DFT results

crystal, symmetry, case, method, remark, result, expt.
SrZnB2O5, "P-1, #2", -, DFT-HSE06, -, calculated band gap 5.64 eV, -
Pb16Zn4Ti3GeNb8O48, Cm, (021) surface, DFT-r2SCAN, perhaps lowered by a distortion, surface energy 0.83 J/m2, -
GdHfRh2, "Fm-3m, #225", (211) surface plane, DFT-r2SCAN, perhaps lowered by a distortion, surface energy 1.27 J/m2, -
LuAM (Lu4Al2O9), -, "ion: Li, by: interstitial, directions: 1", "HSE06 (on a learned potential's structures, which DFT didn't relax again where its forces were small, with any size correction from that potential's own relaxations, and in HSE06's lattice)", -, "migration barrier for interstitial Li along the easiest path, by HSE06 0.832 eV", -
CuBiSbAs, "P4/mmm, #123", -, DFT-r2SCAN, -, magnetic moment 0.00 μB/atom, -
Ba3SnN, "P6_3/mmc, #194", -, DFT-r2SCAN, -, density 5.23 g/cm³; energy above competing phases 13 meV/atom; cohesive energy 3.57 eV/atom; states at Fermi level 0.63 per eV per atom, -
La2Rh6B, "Fm-3m, #225", -, DFT-r2SCAN, -, bulk modulus 163 GPa, -
GeTeCl2, "Pnna, #52", (001) surface plane, DFT-r2SCAN, "on (001), nearest to Cl and Ge", barrier to splitting gaseous H2 in r2SCAN 2.078 eV; transition-state energy for splitting H2 in r2SCAN 2.08 eV, -
Hf5Al2C3, "R-3m, #166", dilute Si dopant, DFT-r2SCAN, -, heat of solution of Si on C's site 1.28 eV; heat of solution of Si on C's site at saturation 2.92 eV; change of volume by one atom of Si on C's site 12.6 Å³, -
AgRuTe4, "P2/m, #10", -, DFT-r2SCAN, -, volume 27.2 Å³/atom, -
Hf4Co2In5, "P2/m, #10", -, DFT-r2SCAN, -, calculated band gap 0.00 eV, -
Ca5P8, C2/m, -, DFT-r2SCAN, -, density 2.54 g/cm³; energy above competing phases -43 meV/atom; cohesive energy 3.97 eV/atom, -
InSiSb, "P-3m1, #164", -, r2SCAN+rVV10, -, bulk modulus 53 GPa, -
ordered AlSb0.125As0.875, "F-43m, #216", germanium dopant on an antimony site, "r2SCAN, against HSE06's band edges", -, "defect's acceptor level, above the valence-band top 0.22 eV; defect's deepest level, from the nearer band edge 0.22 eV", -
Mn2Co, "I4_1/amd, #141", spin-paired calculation, DFT-r2SCAN, -, volume 10.2 Å³/atom, -
monoclinic GaTe, -, -, HSE06+D3, -, formation energy -0.40 eV/atom, "formation enthalpy = -78 kJ/mol (298 K, calorimetry)"
TiW3, "Fm-3m, #225", compare: mixture, LDA against the same mixture relaxed again, -, energy in LDA above the mixture of its competing phases 19 meV per atom, -
Cs2Pd2Hg, Immm, -, DFT-r2SCAN, -, density 7.34 g/cm³; energy above competing phases 87 meV/atom; cohesive energy 2.13 eV/atom; states at Fermi level 0.31 per eV per atom, -
TbTa2Os2, "I4/mmm, #139", (001) surface plane, DFT-r2SCAN, -, surface energy 1.83 J/m2, -
spinel Fe2GeO4, -, start: HSE06, spin-polarised G0W0@HSE06, -, margin from the conduction edge up to the lowest empty d level by G0W0 from HSE06 1.33 eV, -
NbP, "P-6m2, #187", -, DFT-r2SCAN, -, shear modulus 119 GPa; Young's modulus 296 GPa, -
TaWMo, "Fmm2, #42", (001) surface plane, DFT-r2SCAN, -, surface energy 3.03 J/m2, -
CeCoSi, P4/nmm, (001) surface, DFT-r2SCAN, -, surface energy 0.54 J/m2, -
Ba2PbUO6, "Fm-3m, #225", -, derived from a search for surface states (r2SCAN+rVV10), -, share of the crystal's semilocal gap that the face keeps 84 %, -